Simulation summary

Crystal & Symmetry & Method & Result \\
\hline
La2SeSF2 & P4mm & r²SCAN & electron band mass 0.49 m_0 \\
Na$_5$NbO$_5$ & No. 15 & r²SCAN & bulk/shear modulus ratio 1.94; compressional wave velocity 5.73 km/s; transverse speed of sound 3.17 km/s; average acoustic velocity 3.53 km/s; T$_{Debye}$ 437 K; lower limit of lattice thermal conductivity 1.2 W/(m·K) \\
CaFe2O2(AsO4)2 & C2/m & r²SCAN+U & effective mass of holes in the b direction 1.4 m_0; hole effective mass m$_h$* at 18° to the [101] axis 4.1 m_0; hole effective mass m$_h$* at 10° to the [10$\bar{1}$] axis 19 m_0 \\
CaGa$_2$As$_2$ & No. 166 & r²SCAN & electron band mass 0.23 m_0 \\
NaBiMgBr$_6$ & No. 163 & r²SCAN shifted to the HSE06 gap + SOC & long-wavelength refractive index 2.07; optical dielectric constant 4.29; index of refraction at 589 nm 2.20; long-wavelength refractive-index anisotropy 0.066; birefringence Δn at 589 nm 0.083; ν$_d$ 9.8 \\
RbFe2Se3 & Cmcm & r²SCAN+rVV10 shifted to the HSE06 gap & calculated onset–gap separation (E$_{onset}$ − E$_{gap}$) 0.21 eV; direct absorption onset at α = 10 μm⁻¹ 2.34 eV; linear absorption coefficient (direct transitions, 589 nm) 0.00 per μm; ideal solar cell efficiency η (thickness L = 0.5 μm, direct absorption) 16.4 % \\
CdGaICl4 & C2/m & r²SCAN+rVV10 & mean atomic volume 29.6 A^3/atom \\
KUWO6 & Imma & HSE06 & calculated bandgap 2.53 eV \\
ScP$_2$O$_7$ & No. 4 & r²SCAN & m* of holes at 4° from the a-axis 2.6 m_0; effective mass of holes in the b direction 6.5 m_0; effective mass of holes at 4° to the ab-plane normal 33 m_0 \\
Tl$_3$PrY$_2$Te$_6$ & No. 12 & r²SCAN+rVV10 & mean atomic volume 34.9 A^3/atom \\
GaAl$_2$N$_3$ & No. 9 & r²SCAN & electron band mass 0.29 m_0 \\
Sc6ZnP2Se3 & C2/m & r²SCAN & CIELAB lightness 62; CIELAB a* 5; b* coordinate in CIELAB colour space -1; CIE 1976 a,b chroma 5 \\